| Compound | System | Theory | Remark | Result |
|---|---|---|---|---|
| clean Ru(0001) | C atom (in C11H13Hf; bonded to 3 H and Hf, and to 3 Ru of the surface) of reacted HfCp2Me2 (split into C11H13Hf (on Ru) and CH3 (on Ru)), surface coverage 0.99 nm⁻² | r2SCAN+rVV10 | other products may be lower | min. C-H bond distance 1.13 Å; C-H bond length (max) 1.15 Å; carbon–hafnium bond length 2.66 Å; shortest adsorbate–surface C–Ru distance 2.15 Å; length of the longest bond from carbon to surface ruthenium 2.44 Å; height z (z = 0 at the top heavy atom of the adsorbate-free surface) 1.8 Å |
| gas-phase dissociative ionization e⁻ + ZrCl3(StBu) → ZrCl3 + StBu⁺ (rearranged) + 2 e⁻ | - | PBE0-D3(BJ)//ωB97X-D3(BJ) | not checked against measurements | thermodynamic threshold energy at 0 K 9.92 eV |
| hydroxylated α-Al2O3(0001), with 15.3 bridging OH per nm² | N atom (in C12H30HfN3; bonded to 2 C and Hf; one of 3 alike) of the adsorbed product of the step O-H* + Hf(NEt2)4 → O-Hf(NEt2)3* + HNEt2, coverage 0.73 per nm² | HSE06 ΔSCF on r2SCAN+rVV10 geometries | not checked against measurements; the product may have lower forms | core-level N 1s binding-energy shift (relative to N bonded to 2 C and Hf in gaseous Hf(NEt2)4) -1.42 eV |
| scandium-doped HfO$_{2}$, antipolar orthorhombic phase (Pbca), 6.25% of cation sites doped, 1.56% of oxygen sites vacant as compensation | no applied stress, one SQS realization with cell contents Hf$_{30}$Sc$_{2}$O$_{63}$ | GGA-PBEsol | not checked against measurements | energy difference from the polar Pca2_1 phase, E − E(Pca2_1) -13.0 meV per formula unit |